ωB97M-V/SMD//B3LYP-D4 with 12 explicit outer waters predicts that aqueous [Ru(C2H5O7P2)(H2O)4] (octahedral, doublet, ligand bound by 2 phosphoryl O, protonated at alcohol O and phosphoryl O; ligand, in any protonation state: 1-hydroxyethane-1,1-diphosphonate) has a net intrinsic atomic orbital charge of the outer-sphere water molecules of 0.26 e.